{"formula": "niobium metal (Nb)", "case": "O hopping between interstitial positions, path: the lowest for long-range travel", "xc": "DFT-PBEsol", "remark": "this method makes the host too soft in shear; an unconfirmed saddle; this method missed its lab check", "strain derivative of the migration barrier for biaxial strain in the (110) plane (tensile positive), minimum over orientations [meV/%]": -31, "dE_m/dε for in-plane biaxial strain, (110) plane (ε > 0 in tension, max. over orientations) [meV/%]": 16, "(∂E_m/∂ε)_min over orientations, uniaxial stress along [100], tension positive [meV/%]": -27, "maximum strain derivative of the migration barrier over orientations, uniaxial stress along [100] (tensile strain positive) [meV/%]": 24}